ωB97X-D3(BJ) run on the reactant complex of the gas-phase ligand exchange Al(CH3CH(CH3)O)(CH3)2 + AlH3 → AlH(CH3CH(CH3)O)(CH3) + AlH2(CH3), singlet finished: Al-C distance (bond that the reaction forms) = 3.89 Å, Al-C Mayer bond order (bond that the reaction forms) = 0.00
DFT (r2SCAN) run on HfSi₂ (Cmcm), vacant Hf site (remark: not checked against measurements; a lower path may exist) finished: migration volume (along a) = 11.5 Å³, Vineyard attempt frequency (along a) = 600 THz, magnitude of the saddle's imaginary frequency (along a) = 2.7 THz
DFT (r2SCAN) run on amorphous In2O3, O atom (bonded to 4 In; 3.85 Å from the defect) at interstitial H (charge +1; as a hydroxyl; nearest metals In at 2.9 Å, In at 2.9 Å, In at 2.9 Å, In at 3.1 Å and In at 3.1 Å) (remark: such values missed their lab check; a learned potential made the glass) finished: quadrupole coupling C_Q of ¹⁷O = 2.11 MHz, field-gradient asymmetry η = 0.33
r2SCAN-D4//PBE0-D3(BJ) run on gas-phase reaction Ti(NEtMe)4 + H2O → Ti(NEtMe)3(OH) + HNEtMe (remark: not checked against measurements) finished: reaction enthalpy at 298 K = -55.9 kJ/mol
LAK run on LiCu2Ge (Fm-3m), r2SCAN structure finished: product ρλ of resistivity and mean free path (constant mean free path) = 9.41 ×10⁻¹⁶ Ω m²
DFT (r2SCAN) run on amorphous InGaZnO4 (cooled at 3 K/ps), O atom (neighbours In at 2.16 Å (which has 6 O), In at 2.18 Å (6 O), In at 2.19 Å (6 O); 3.76 Å from the defect) at an O vacancy (charge 0; the missing O was bonded to 2 Ga and 1 Zn; nearest metals Zn at 1.4 Å, Ga at 1.6 Å, Ga at 2.6 Å, Ga at 3.2 Å and Zn at 3.5 Å) (remark: not checked against measurements; a learned potential made the glass; with the core hole its sign may differ) finished: initial-state O 1s binding-energy shift (relative to its element's mean in the defect-free film) = -0.30 eV, initial-state O 1s binding-energy shift (relative to the same atom without the defect) = -0.46 eV
DFT (PBEsol) run on IrAl (Pm3̄m), iridium-on-aluminum-site plus aluminum monovacancy pair (remark: the same calculation in r2SCAN missed its lab check on diffusion in compounds; pairs of vacancies form at almost no cost in this crystal) finished: activation energy of diffusion, formation plus migration (stoichiometric crystal at 300 °C) = 4.74 eV
scalar-relativistic ωB97M-V run on isolated Na⁰–Pb⁰ atom pair, lowest unrestricted SCF solution located (remark: unlike r2SCAN's) finished: net number of unpaired spins (1.1 Å apart) = 1